Simulation summary

Formula	Symmetry	Method	Remark	Top optical phonon [cm⁻¹]
Sc2NiGa	P4/mmm	PBEsol	without LO-TO splitting	263